Computed values

Within r²SCAN, Ir4SbAs3Se4 (R3) is found to have an orientationally averaged electronic relative permittivity ε_r,∞ of 15.54 and an isotropically averaged refractive index n(λ → ∞) of 3.942. Ge2SeTe (R-3m) was studied in LDA, where its E_f equals -0.13 eV atom⁻¹. Within r²SCAN, CsKNa2Te2 (P-3m1) is found to have an average electron effective mass of 0.25 mₑ. Zr5C (R-3m) was studied in SG4, where its E_f equals -0.31 eV atom⁻¹.